DFT results

Within DFT-PBEsol, TiNbFe3Pt3 (Pmmm) (2/2 SL) is found to have a density of 13.67 g/cm³, a mean distance to the nearest neighbour of 2.613 Å, a lattice constant a of 3.783 Å, a lattice constant b of 3.831 Å, a lattice constant c of 14.97 Å and a mean distance from Nb to its 12 nearest neighbours of 2.685 Å. Within rev-vdW-DF2, LaAu2Sn2 (P4/nmm) (remark: doubtful: it includes the strain energy of another functional's geometry) is found to have a formation energy of -0.6 eV per atom. Within DFT-r2SCAN, AgGa3AsPSe2 (Pm) (2/2 SL) is found to have a formation energy of -0.5 eV per atom. LiYbAg2SbP (P3m1) (1/1 SL) was studied in DFT-HSE06, where its volume equals 20 Å³ per atom.